Within r²SCAN, a-ZrO2 covered by Hf3Si (remark: a learned potential made the glass) is found to have a work function of the parted electrode of 3.61 eV and a unrelaxed work of separation of 3.85 J/m².

Within r²SCAN+rVV10 with HSE06 band edges, P63/mmc Mg(10-10) on Ia-3 Dy2O3(110) (remark: this method failed a lab check: a barrier's change between two metals on one substrate; 4f levels left out) is found to have an electron barrier of 1.05 eV and a hole barrier of 4.44 eV.

Within r²SCAN+rVV10, HfSe3 on BiTeI is found to have a binding energy of 13.0 meV/Å², a spacing of 3.63 Å and an interface dipole of -0.0236 eV.

Within r²SCAN+rVV10 with HSE06 band edges, the Zr (0001) [P63/mmc]/Li2O (111) [Fm-3m] interface (remark: this method failed a lab check: a barrier's change between two metals on one substrate) is found to have an electron barrier of 2.35 eV and a hole barrier of 4.32 eV.